Simulation summary

Q: What does HSE06 hybrid DFT give for an interstitial Ti atom (Ti_i) in stibnite diantimony trisulfide (remark: the guest may have taken a host atom's site; this charge state isn't settled)?
A: The nearest-neighbor Ti-S distance (charge state 0) is 2.26 angstrom and the nearest-neighbor Ti-S distance (charge state -2) is 2.25 angstrom.

Task: estimate the r2SCAN+rVV10 result for an interstitial Ti atom (Ti_i) in Ge4Se3S [P-1, no. 2] (an ordered alloy).
Answer: nearest-neighbor Ti-S distance (charge state +4) 2.33 angstrom, nearest-neighbor Ti-S distance (charge state +3) 2.33 angstrom, nearest-neighbor Ti-S distance (charge state +2) 2.36 angstrom, nearest-neighbor Ti-S distance (charge state 0) 2.41 angstrom, nearest-neighbor Ti-S distance (charge state -1) 2.27 angstrom and nearest-neighbor Ti-S distance (charge state -2) 2.50 angstrom

Task: estimate the r2SCAN+rVV10 result for an interstitial Ti atom (Ti_i) in 1T-hafnium(IV) sulfide.
Answer: nearest-neighbor Ti-S distance (charge state +3) 2.49 angstrom, nearest-neighbor Ti-S distance (charge state +2) 2.52 angstrom and nearest-neighbor Ti-S distance (charge state +1) 2.53 angstrom